First-principles data

compound & system & theory & remark & nuclear quadrupole coupling constant C_Q of ¹⁷O [MHz] \\
\hline
InGaZnO$_{4}$ (amorphous, quench rate = 270 K/ps) & O atom (bonded to 2 Ga and 1 Zn at 1.87 to 2.00 Å), defect-free, quenched sample 3 & LAK on r2SCAN geometries & such values missed their lab check; a learned potential made the glass & 5.37 \\